PET-OMat-S (machine-learned potential) predicts that Be₅Se₂Te₃ (space group I4̄m2) (pressurized to 12 GPa) has an average κ_L at 300 K of 45.45 W/(m·K), a κ_L (⊥ c, 300 K) of 52.84 W/(m·K) and an average lattice thermal conductivity of the isotopically pure crystal at 300 K of 56.26 W/(m·K).
PET-OMat-S (machine-learned potential) gives Mn4Ni4BiSb3 (space group P-43m) a longitudinal sound speed in the polycrystalline material of 4.423 km/s, a shear sound speed (polycrystalline) of 2.428 km/s and a Debye temperature from elastic wave velocities of 309.7 K.
PET-OMAD-S (machine-learned potential) gives AlCuPdRh (space group F4̄3m) a Voigt–Reuss–Hill shear modulus of 66.63 GPa, an isotropic Young's modulus in the Voigt–Reuss–Hill (VRH) scheme of 177.9 GPa, an elastic stiffness c11 of 223.9 GPa, an elastic stiffness c12 of 157.6 GPa, an elastic stiffness c44 of 106.0 GPa and a ν_VRH of 0.335.
CHGNet 0.3.0 (machine-learned potential) gives Cr3Ge (space group Pm-3n) (-4.5% biaxial strain in the (111) plane, other dimensions held) (remark: without LO-TO splitting) a highest-frequency Γ mode without LO–TO splitting of 336 cm^-1.
PET-OMAD-S+D3(BJ) (machine-learned potential) predicts that CSe₂ (space group Cmce) (pressurized to 4.5 GPa) (remark: doubtful: it relaxed to a cell whose proportions differ from the given one's by over 8%) has a mean atomic volume of 20 Å^3/atom.
PBEsol predicts that Zr4CP3 (space group Pm-3m) has a mean atomic volume of 17 Å^3/atom.
r²SCAN gives PtNi (space group Pm3̄m) (remark: without LO-TO splitting) a highest-frequency Γ mode without LO–TO splitting of 214 cm^-1.
rVV10 gives Re₂W₂S₇Se (space group P3m1) (remark: without LO-TO splitting) a highest-frequency Γ mode without LO–TO splitting of 409 cm^-1.
rSCAN gives In3GaP2As2 (space group Cm) a theoretical E_g of 0.6 eV.
HSEsol gives ZnCu₅Se (space group P4/mmm) (same cell size and shape as Ni₅ZnSe) a theoretical E_g of 0.0 eV.
HSE06 predicts that Zn₂Cu₂Ca₃P₄ (space group P3̄m1) (-3% [0001] uniaxial strain) has a theoretical smallest direct gap of 1.003 eV.
PET-OMAD-S+D3(BJ) (machine-learned potential) gives ε-InSe (sheared by +2.25% between the [11̄00] and [0001] axes) a strain energy of 0.682 meV per atom and a shear stress of 0.337 GPa.
PBEsol gives CuRbCl₂ (space group P4/nmm) (remark: without LO-TO splitting) a highest-frequency Γ mode without LO–TO splitting of 261 cm^-1.
AM05 gives NbAlO₄ (space group I4₁md) (sheared by +1.5% between the [001] and [100] axes) a theoretical smallest direct gap of 1.917 eV.
r2SCAN+SOC gives TaV₂C₂ (space group C2/c) a density of states within about 0.2 eV of the Fermi energy of 0.508 states/eV per atom.
PET-MAD-S 1.6 (machine-learned potential) gives Cu₂WTi₃ (space group P4/mmm) an elastic stiffness c44 of 62.07 GPa, a ν_VRH of 0.375, a longitudinal sound speed in the polycrystalline material of 4.664 km/s, a shear sound speed (polycrystalline) of 2.087 km/s and a Debye temperature from elastic wave velocities of 285.2 K.